| Crystal | Symmetry | Case | Theory | Remark | Result |
|---|---|---|---|---|---|
| MnAl4 | Cmcm | double counting: fixed, bands: r2scan, kelvin: 600 | r2SCAN+DMFT at 600 K with a fixed double counting, paramagnetic | - | DMFT-calculated electronic gap of the paramagnet 0.0 eV; mass enhancement m*/m from DFT+DMFT 1.35; γ per formula unit (DMFT) 7.5 mJ/(mol K²); DMFT persistent local moment 0.53 μ_B; largest instantaneous local magnetic moment along one axis from DMFT 1.98 μ_B |
| K2Ba2SCl4 | #14 | - | r2SCAN meta-GGA | - | net magnetization 0.00 μB/atom |
| Bi2SnO6 | #163 | - | r2SCAN meta-GGA | - | net magnetization 0.00 μB/atom |
| VSi3C4 | #215 | u: 8.0, double counting: fixed, bands: r2scan, kelvin: 600 | r2SCAN+DMFT at 600 K with U = 8 eV and a fixed double counting | - | minimum of the magnetic-ion character at the VBM and at the CBM (DMFT, 0 if gapless or if the gap is set by a wide band) 0.00 % |
| NaBiSn2Te4 | #123 | - | r2SCAN+rVV10 | - | mass density 6.51 g cm⁻³; E_compound − E_competing phases 41 meV/atom; cohesive energy 3.00 eV per atom; electronic DOS g(EF) 0.07 per eV per atom |
| SrCdAlF7 | #14 | - | r2SCAN meta-GGA | - | ΔHf -3.58 eV per atom |
| LaCrCo8Si4 | I4/mcm | - | r2SCAN meta-GGA | the magnetic order is undecided | net magnetization 0.65 μB/atom |
| Ag2MnSe3S | Pmn21 | - | r2SCAN+rVV10 | - | volume per atom 22.7 Å³/atom |
| CoRh2 | #136 | - | r2SCAN+DMFT at 600 K with a fixed double counting, paramagnetic | - | DMFT-calculated electronic gap of the paramagnet 0.0 eV; largest instantaneous local magnetic moment along one axis from DMFT 1.70 μ_B; largest long-lived local moment along one axis in paramagnetic DMFT 1.00 μ_B |
| Re2Tc5Os2Ge | #38 | - | r2SCAN meta-GGA | - | mass density 15.36 g cm⁻³; cohesive energy 6.71 eV per atom; electronic DOS g(EF) 0.67 per eV per atom |
| Li4SeO5 | #15 | - | r2SCAN meta-GGA | - | ΔHf -1.73 eV per atom |
| GeSi3 | #166 | - | r2SCAN meta-GGA | - | net magnetization 0.00 μB/atom |
| ZrTi3Mn4Fe4 | R3m | - | r2SCAN meta-GGA | - | maximum on-site magnetic moment 2.78 μ_B; magnetic polarization J 0.74 T; absolute DOS spin polarization at EF 6 % |
| MnFe6Ni | #187 | double counting: fixed, bands: r2scan, kelvin: 600 | r2SCAN+DMFT at 600 K with a fixed double counting | - | minimum of the magnetic-ion character at the VBM and at the CBM (DMFT, 0 if gapless or if the gap is set by a wide band) 0.00 % |
| Ag2SiO3 | P212121 | (001) surface | r2SCAN meta-GGA | - | surface energy γ 0.73 J m-2 |
| Tb3ScFe8Si4C4 | C2/c | - | r2SCAN meta-GGA | - | volume per atom 13.5 Å³/atom |